DFT results

formula	symmetry	system	functional	remark	result
beta-Si<sub>3</sub>N<sub>4</sub>	P6<sub>3</sub>/m	Mg<sub>Si</sub>–v<sub>N</sub> pair, on the N site with 3 Si neighbours at a mean 1.74 Å, net spin 1 μB at charge -2 and 0 μB at charge -3	DD-r2SCAN	the pair isn't bound at some charges; such values missed their lab check	Franck–Condon energy E<sub>FC</sub> in final charge state -2, from the ground-state geometry of initial charge state -3 0.85 eV; HR factor, q = -2, starting at the q = -3 geometry 14; energy of the effective phonon mode at charge -2, 1D configuration coordinate for the -2/-3 transition 52 meV; Franck–Condon energy E<sub>FC</sub> in final charge state -3, from the ground-state geometry of initial charge state -2 0.85 eV; HR factor, q = -3, starting at the q = -2 geometry 14; energy of the effective phonon mode at charge -3, 1D configuration coordinate for the -2/-3 transition 53 meV
wurtzite ZnO	P6<sub>3</sub>mc	v<sub>O</sub>–v<sub>O</sub> pair, net spin 0 μB at charge +2 and 1 μB at charge +1	DD-r2SCAN	one charge is never the lowest (negative U); such values missed their lab check	Franck–Condon energy E<sub>FC</sub> in final charge state +2, from the ground-state geometry of initial charge state +1 1.19 eV; HR factor, q = +2, starting at the q = +1 geometry 71; energy of the effective phonon mode at charge +2, 1D configuration coordinate for the +2/+1 transition 14 meV; energy of the effective phonon mode at charge +1, 1D configuration coordinate for the +2/+1 transition 15 meV; FWHM at 0 K of the luminescence from hole capture by a centre of charge +1 0.40 eV
α-quartz SiO2	P3221	S on O's site next to a vacancy of O, net spin 0 μB at charge 0 and 1 μB at charge -1	HSE	the same atoms are lower as another defect; from an extrapolated curve; such values missed their lab check	Franck–Condon energy E<sub>FC</sub> in final charge state -1, from the ground-state geometry of initial charge state 0 1.67 eV; HR factor, q = -1, starting at the q = 0 geometry 53
m-HfO<sub>2</sub>	-	Sc<sub>Hf</sub>, net spin 2 μB at charge +1 and 1 μB at charge 0	HISS	the same atoms are lower as another defect; from an extrapolated curve; such values missed their lab check	Franck–Condon energy E<sub>FC</sub> in final charge state +1, from the ground-state geometry of initial charge state 0 1.38 eV; HR factor, q = +1, starting at the q = 0 geometry 39
wurtzite AlN	-	Ge<sub>Al</sub>, net spin 1 μB at charge 0 and 0 μB at charge -1	HSE	one charge is never the lowest (negative U); such values missed their lab check	Franck–Condon energy E<sub>FC</sub> in final charge state 0, from the ground-state geometry of initial charge state -1 1.40 eV; Franck–Condon energy E<sub>FC</sub> in final charge state -1, from the ground-state geometry of initial charge state 0 1.69 eV
wurtzite GaN	P6<sub>3</sub>mc	Ge<sub>N</sub>, net spin 1 μB at charge +4 and 2 μB at charge +3, in a metastable form at charge +4	HSE	it has rearranged away from the named sites; one charge is never the lowest (negative U); the same atoms are lower as another defect; the spin is unsure; a lower electronic state was found; such values missed their lab check	Franck–Condon energy E<sub>FC</sub> in final charge state +4, from the ground-state geometry of initial charge state +3 0.82 eV; Franck–Condon energy E<sub>FC</sub> in final charge state +3, from the ground-state geometry of initial charge state +4 1.86 eV
diamond cubic Si	Fd-3m	W on Si's site, net spin 2 μB at charge 0 and 1 μB at charge -1	r²SCAN	one charge would lose its carrier to a band; such values missed their lab check	Franck–Condon energy E<sub>FC</sub> in final charge state 0, from the ground-state geometry of initial charge state -1 0.04 eV; HR factor, q = 0, starting at the q = -1 geometry 1.2; energy of the effective phonon mode at charge 0, 1D configuration coordinate for the 0/-1 transition 34 meV; Franck–Condon energy E<sub>FC</sub> in final charge state -1, from the ground-state geometry of initial charge state 0 0.04 eV; HR factor, q = -1, starting at the q = 0 geometry 1.2; energy of the effective phonon mode at charge -1, 1D configuration coordinate for the 0/-1 transition 34 meV
MgO	Fm-3m	P on O's site, net spin 1 μB at charge +4 and 0 μB at charge +3	DD-r2SCAN	it has rearranged away from the named sites; one charge is never the lowest (negative U); an unsure charge correction; such values missed their lab check	Franck–Condon energy E<sub>FC</sub> in final charge state +4, from the ground-state geometry of initial charge state +3 1.30 eV; HR factor, q = +4, starting at the q = +3 geometry 19; energy of the effective phonon mode at charge +4, 1D configuration coordinate for the +4/+3 transition 60 meV; Franck–Condon energy E<sub>FC</sub> in final charge state +3, from the ground-state geometry of initial charge state +4 1.37 eV; HR factor, q = +3, starting at the q = +4 geometry 20; energy of the effective phonon mode at charge +3, 1D configuration coordinate for the +4/+3 transition 61 meV
ordered Hf<sub>0.5</sub>Zr<sub>0.5</sub>O<sub>2</sub>	Pc	Mn<sub>Hf</sub>, net spin 3 μB at charge 0 and 4 μB at charge -1	HISS	such values missed their lab check	Franck–Condon energy E<sub>FC</sub> in final charge state 0, from the ground-state geometry of initial charge state -1 1.39 eV; HR factor, q = 0, starting at the q = -1 geometry 31; energy of the effective phonon mode at charge 0, 1D configuration coordinate for the 0/-1 transition 40 meV; Franck–Condon energy E<sub>FC</sub> in final charge state -1, from the ground-state geometry of initial charge state 0 1.71 eV; HR factor, q = -1, starting at the q = 0 geometry 45; energy of the effective phonon mode at charge -1, 1D configuration coordinate for the 0/-1 transition 35 meV
ZnGaInO<sub>4</sub>	P2/m	Zn<sub>Ga</sub>, with its cations ordered, net spin 2 μB at charge +1 and 1 μB at charge 0, in a metastable form at charge +1	r²SCAN	one charge would lose its carrier to a band; depends on the cell's size; from an extrapolated curve; such values missed their lab check	Franck–Condon energy E<sub>FC</sub> in final charge state +1, from the ground-state geometry of initial charge state 0 0.29 eV; HR factor, q = +1, starting at the q = 0 geometry 4.8
HfSiO<sub>4</sub>	I4<sub>1</sub>/amd	v<sub>Hf</sub>, net spin 0 μB at charge -2 and 1 μB at charge -3	DD-r2SCAN	a lower electronic state was found; one charge is never the lowest (negative U); such values missed their lab check	Franck–Condon energy E<sub>FC</sub> in final charge state -2, from the ground-state geometry of initial charge state -3 3.01 eV; Franck–Condon energy E<sub>FC</sub> in final charge state -3, from the ground-state geometry of initial charge state -2 5.23 eV
4H-SiC	-	Ti<sub>i</sub>, net spin 2 μB at charge +2 and 3 μB at charge +1	HISS	such values missed their lab check	Franck–Condon energy E<sub>FC</sub> in final charge state +2, from the ground-state geometry of initial charge state +1 0.36 eV; HR factor, q = +2, starting at the q = +1 geometry 4.9; energy of the effective phonon mode at charge +2, 1D configuration coordinate for the +2/+1 transition 66 meV; Franck–Condon energy E<sub>FC</sub> in final charge state +1, from the ground-state geometry of initial charge state +2 0.34 eV; HR factor, q = +1, starting at the q = +2 geometry 4.6; energy of the effective phonon mode at charge +1, 1D configuration coordinate for the +2/+1 transition 66 meV
zinc-blende GaP	-	Au<sub>Ga</sub>, net spin 2 μB at charge 0 and 1 μB at charge -1	r²SCAN	the spin is unsure; such values missed their lab check	Franck–Condon energy E<sub>FC</sub> in final charge state 0, from the ground-state geometry of initial charge state -1 0.11 eV; HR factor, q = 0, starting at the q = -1 geometry 7.2; energy of the effective phonon mode at charge 0, 1D configuration coordinate for the 0/-1 transition 14 meV; Franck–Condon energy E<sub>FC</sub> in final charge state -1, from the ground-state geometry of initial charge state 0 0.12 eV; HR factor, q = -1, starting at the q = 0 geometry 7.3; energy of the effective phonon mode at charge -1, 1D configuration coordinate for the 0/-1 transition 14 meV
sinoite (Si<sub>2</sub>N<sub>2</sub>O)	-	Zn<sub>Si</sub>, net spin 2 μB at charge 0 and 1 μB at charge -1, in a metastable form at charge -1	r²SCAN	from an extrapolated curve; such values missed their lab check	Franck–Condon energy E<sub>FC</sub> in final charge state 0, from the ground-state geometry of initial charge state -1 0.53 eV; HR factor, q = 0, starting at the q = -1 geometry 8.7
diamond-cubic Ge	-	Co<sub>Ge</sub>, net spin 0 μB at charge +1 and 1 μB at charge 0	DD-r2SCAN	may be a broken-symmetry spin state; one charge would lose its carrier to a band; this level is far from its measurements; such values missed their lab check	Franck–Condon energy E<sub>FC</sub> in final charge state +1, from the ground-state geometry of initial charge state 0 0.02 eV; HR factor, q = +1, starting at the q = 0 geometry 1.2; energy of the effective phonon mode at charge +1, 1D configuration coordinate for the +1/0 transition 19 meV; Franck–Condon energy E<sub>FC</sub> in final charge state 0, from the ground-state geometry of initial charge state +1 0.02 eV; HR factor, q = 0, starting at the q = +1 geometry 1.2; energy of the effective phonon mode at charge 0, 1D configuration coordinate for the +1/0 transition 19 meV
alpha-Al2O3	R-3c	Pd on Al's site, net spin 0 μB at charge +1 and 1 μB at charge 0	HSE	such values missed their lab check	Franck–Condon energy E<sub>FC</sub> in final charge state +1, from the ground-state geometry of initial charge state 0 1.30 eV; HR factor, q = +1, starting at the q = 0 geometry 17; energy of the effective phonon mode at charge +1, 1D configuration coordinate for the +1/0 transition 67 meV; Franck–Condon energy E<sub>FC</sub> in final charge state 0, from the ground-state geometry of initial charge state +1 1.42 eV; HR factor, q = 0, starting at the q = +1 geometry 19; energy of the effective phonon mode at charge 0, 1D configuration coordinate for the +1/0 transition 65 meV